DFT results

[r2SCAN] Mo26Sb in Im-3m: volume per atom = 16 Å³/atom
[r²SCAN+U] MnAlTi5TaO16 in P2: G = 107 GPa, Young's modulus E = 277 GPa
[r2SCAN] Sr39LaCu15CdO64 in C2: E_form = -2.3 eV atom⁻¹
[r2SCAN] magnesium sulfide in Cm: G = 50 GPa, Young's modulus E = 122 GPa
[r2SCAN] CaDyScO4 in Pnma: volume per atom = 13 Å³/atom
[r2SCAN] B8Ba23HgO24Sb8 in P3m1, (11-20) surface: valence band maximum below the vacuum level = 2.4 eV
[HSE06] Al23SnB8N32 in P1: theoretical electronic band gap = 2.0 eV
[the study of doping limits (r²SCAN, against HSE06's band edges)] Cu2SiO3 in P-42m: p-type Fermi-level pinning energy above the valence-band maximum = -1.29 eV
[r2SCAN] AlNbRh2 in P4/mmm: volume per atom = 14 Å³/atom
[r2SCAN] Ba6La3Cu6Ta3O25 in Pmmm, (100) surface: specific surface energy = 1.2 J m⁻²
[r2SCAN] F6GeSn2 in P-1: magnetic moment = 0.0 μ_B/atom
[HSE06] Sb4Se5Te in P2/m: theoretical direct band gap = 0.46 eV, theoretical band gap with SOC = 0.30 eV
[r2SCAN] Ac2GaLaN3 in Cmc21: volume per atom = 20 Å³/atom
[r2SCAN] Ba3GeO in R-3, (10-17) surface: specific surface energy = 0.2 J m⁻²
[r2SCAN] Ga3Ni4Y2 in Cmce: magnetic moment = 0.0 μ_B/atom
[r²SCAN+rVV10] CuLa8Ni2Ru in Pm: volume per atom = 27 Å³/atom